Simulation summary

the reaction Ni(Me-amd)2* → Ni(CH3NC(CH3)NCH2)(Me-amd)* + H* on Al/Ni-terminated NiAl(110) precovered with 2.4 Me-amd per nm², 1.64 nm² cell, Me-amd: N,N'-dimethylacetamidinate; optB88-vdW//rev-vdW-DF2 (remark: the same calculation in rev-vdW-DF2 missed its lab check on clean surfaces' barriers; an adsorbed state may be short-lived); activation barrier from the adsorbed reactant 1.36 eV
reaction Ru(C6H6)(tmm)* → Ru(C6H6)* + tmm* on Ru(0001) precovered with 7.5 NH per nm², 1.59 nm² cell, tmm: trimethylenemethane; RPBE//rev-vdW-DF2 (remark: the layer has a lower arrangement that the search missed; the barrier may be too high, as the path starts above the reactants' lowest state; the reactant is unbound in this method, so this means little); activation barrier from the adsorbed reactant 2.27 eV
H loss from cyclo[CCHCH2CHCHCHCHCH]* to the surface, giving cyclo[CCCH2CHCHCHCHCH]* + H*, on Rh(100); RPBE//rev-vdW-DF2; activation barrier from the adsorbed reactant 0.57 eV
reaction Ir(cod)(Cp)* → Ir(cod)* + (Cp)* on Ir(111) precovered with 5.6 NH per nm², 1.61 nm² cell, cod: 1,5-cyclooctadiene; rev-vdW-DF2 (remark: this method missed its lab check on clean surfaces' barriers; the layer has a lower arrangement that the search missed; the search may have missed a lower arrangement of the layer; the saddle is mainly another motion than the bond's breaking); activation barrier from the adsorbed reactant 1.74 eV; energy of the transition state relative to the gas-phase reactant 0.71 eV
decomposition of chemisorbed or physisorbed SiHN(CH3)2 to surface-bound SiN(CH3)2 and H on Co/Si-terminated CoSi2(110); rev-vdW-DF2 (remark: this method missed its lab check); activation barrier from the adsorbed reactant 0.18 eV
H loss from SiH3N(CH3)2* to give SiH2N(CH3)2* and H* on the Si-terminated (110) facet of Mo3Si already carrying 7.4 Br adatoms per nm², 1.35 nm² cell; optB88-vdW//rev-vdW-DF2 (remark: the same calculation in rev-vdW-DF2 missed its lab check on clean surfaces' barriers; getting through the layer probably has a higher barrier); activation barrier from the adsorbed reactant 1.20 eV; energy of the transition state relative to the gas-phase reactant 0.64 eV
SiH3N(CH3)2* → SiH2N(CH3)2* + H* on Ru/Si-terminated RuSi(110) (CsCl-type) with 7.2 Cl per nm² already adsorbed, 0.97 nm² cell; optB88-vdW//rev-vdW-DF2 (remark: the same calculation in rev-vdW-DF2 missed its lab check on clean surfaces' barriers; the surface itself rearranges; the layer rearranges into a higher form than its reference, and a lower one may exist; the barrier may be too high, as the path starts above the reactants' lowest state); activation barrier from the adsorbed reactant 0.69 eV
HCHO* → HCO* + H* on Mo(110) precovered with 2.9 (CH3)3CN/nm², 1.75 nm² cell; rev-vdW-DF2 (remark: this method missed its lab check on clean surfaces' barriers); activation barrier from the adsorbed reactant 0.35 eV; reverse activation barrier from the separately adsorbed products 0.75 eV
SiI3CH3(ads) → SiI2CH3(ads) + I(ads) on tetragonal MoSi2(110) (Mo/Si termination); RPBE//rev-vdW-DF2 (remark: the saddle has no imaginary mode on a rigid slab; the barrier may be too low, as DFT didn't follow the whole path; an earlier saddle may be higher); activation barrier from the adsorbed reactant 0.30 eV; energy of the transition state relative to the gas-phase reactant -0.89 eV
surface AlH(CH3)2 splitting into AlH(CH3) and CH3, all adsorbed, on Al/Sc-terminated Al3Sc(111) precovered with 8.6 CH3 per nm², 1.16 nm² cell; rev-vdW-DF2 (remark: this method missed its lab check on clean surfaces' barriers); activation barrier from the adsorbed reactant 1.50 eV; energy of the transition state relative to the gas-phase reactant 0.92 eV
elementary step CH3OH* → CH3* + OH* over Al/Cu-terminated η2-CuAl(001) with lattice axes ordered b < c < a; RPBE//rev-vdW-DF2; activation barrier from the adsorbed reactant 1.20 eV; energy of the transition state relative to the gas-phase reactant 0.75 eV
chlorine loss from adsorbed SiClCH2CHCH2 (SiClCH2CHCH2* → SiCH2CHCH2* + Cl*) on the Ni/Si-terminated NiSi(010) slab with bulk axes b < a < c; optB88-vdW//rev-vdW-DF2 (remark: the same calculation in rev-vdW-DF2 missed its lab check); activation barrier from the adsorbed reactant 0.34 eV
decomposition of chemisorbed or physisorbed CHCHCHCHCHC to surface-bound CCHCHCHCHC and H on Al/Ru-terminated RuAl(110); rev-vdW-DF2 (remark: this method missed its lab check); activation barrier from the adsorbed reactant 0.43 eV
SiFCH3(ads) → SiCH3(ads) + F(ads) on the Pt(111) surface; r²SCAN+rVV10//rev-vdW-DF2 (remark: the same calculation in rev-vdW-DF2 missed its lab check; the top lies below the separated reactants or products); activation barrier from the adsorbed reactant 1.42 eV
elementary step cyclo[CCCHCHCHCH]* → cyclo[CCCCHCHCH]* + H* on the Si/Ti-terminated Ti5Si3(0001) surface; rev-vdW-DF2 (remark: this method missed its lab check; the program warned about an electronic state); activation barrier from the adsorbed reactant 1.18 eV
dissociation of adsorbed TiBr2 into adsorbed TiBr and Br on Si/Ti-terminated C54 TiSi2(131) (a < b < c setting); r²SCAN+rVV10//rev-vdW-DF2 (remark: the same calculation in rev-vdW-DF2 missed its lab check; the saddle has no imaginary mode on a rigid slab); activation barrier from the adsorbed reactant 1.04 eV
the reaction Cu(dmap)2* → Cu(dmap)* + dmap* on Al-terminated θ-CuAl2(001) precovered with 10.9 O per nm², 1.83 nm² cell, dmap: 1-dimethylamino-2-propoxide; RPBE//rev-vdW-DF2 (remark: the surface itself rearranges; the layer rearranges into a higher form than its reference, and a lower one may exist; an adsorbed state may be short-lived; it may split as it lands; the layer has a lower arrangement that the search missed); activation barrier from the adsorbed reactant 0.75 eV
Al(C2H5)F2(ads) → AlF2(ads) + C2H5(ads) on Al-terminated ZrAl3-type ZrAl3(110); optB88-vdW//rev-vdW-DF2 (remark: the same calculation in rev-vdW-DF2 missed its lab check); activation barrier from the adsorbed reactant 0.51 eV; energy of the transition state relative to the gas-phase reactant -1.59 eV
fragmentation of surface-bound Al(CH3CH(CH2)CH3)Cl into AlCl and CH3CH(CH2)CH3 adsorbates on the aluminum-terminated (10-11) facet of Ni2Al3; optB88-vdW//rev-vdW-DF2 (remark: the same calculation in rev-vdW-DF2 missed its lab check; the barrier may be too low, as DFT didn't follow the whole path); activation barrier from the adsorbed reactant 0.45 eV
reaction SiCl4* → SiCl3* + Cl* on Si-terminated IrSi(011) (axes b < a < c) precovered with 2.5 CH2CHCH2 per nm², 1.57 nm² cell; RPBE//rev-vdW-DF2 (remark: the barrier may be too high, as the path starts above the reactants' lowest state; the reactant is unbound in this method, so this means little); activation barrier from the adsorbed reactant 1.78 eV